Computed values

r²SCAN run on Al solute at the Σ13 (320)/[001] symmetrical tilt grain boundary of fcc Cu, one impurity atom per 0.69 nm² (remark: this method missed its lab check) finished: lowest segregation energy, referenced to a substitutional site in bulk Cu (negative values favour segregation) = -0.21 eV